First-principles data

Na2ZnSiTe4 (I-4)
functional: DFT-LDA
ΔHf: -0.46 eV per atom

ZrRhBi (F-43m)
functional: PBEsol+SOC
ΔHf: -0.69 eV per atom

CuIn₄IrSr₂ (#38)
functional: vdW-DF2
ΔHf: -0.37 eV per atom

BeSiN2 (I-42d)
functional: r²SCAN
ΔHf: -1.37 eV per atom